{"formula": "gallium(III) arsenide", "case": "arsenic–beryllium complex (As_Ga–Be_Ga), charge 0, spin 1/2, about Cs symmetry, nucleus: As with 3 Ga at 2.48 to 2.49 Å and 1 As at 2.52 Å, 4.13 Å from the atom with the most spin, mean of 2 alike", "xc": "DD-PBE0 on HSE06 geometries", "remark": "the isotropic part lacks core polarization", "isotropic part of the ⁷⁵As hyperfine interaction [MHz]": 93.9, "axial component T of the As-75 hyperfine tensor (A∥ = a_iso + 2T) [MHz]": 42.0}